Crystal	Case	Functional	Remark	Result
amorphous InGaZnO4 quenched at 270 K/ps	O atom (of a hydroxyl; neighbours Ga at 1.87 Å (which has 4 O), In at 2.26 Å (6 O); H at 0.983 Å; 0.98 Å from the defect) at interstitial H (charge +1; as a hydroxyl; nearest metals Ga at 2.4 Å, Ga at 2.6 Å, In at 2.7 Å, In at 2.8 Å and Ga at 2.9 Å)	HSE06 on r2SCAN geometries	such values missed their lab check; a learned potential made the glass; the sign means little, as η is near 1	quadrupole coupling C_Q of ¹⁷O 5.67 MHz; field-gradient asymmetry η 0.83
amorphous In-Ga-Zn oxide (In:Ga:Zn = 2:1:1)	O atom (bonded to 1 In and 2 Ga; 3.41 Å from the defect) at an O vacancy (charge +2; the missing O was bonded to 1 In, 1 Ga and 2 Zn; nearest metals Zn at 1.9 Å, Ga at 2.0 Å, In at 2.0 Å, Zn at 2.7 Å and Zn at 3.7 Å)	HSE06 on r2SCAN geometries	such values missed their lab check; a learned potential made the glass; includes a lasting rearrangement of the glass	quadrupole coupling C_Q of ¹⁷O 6.07 MHz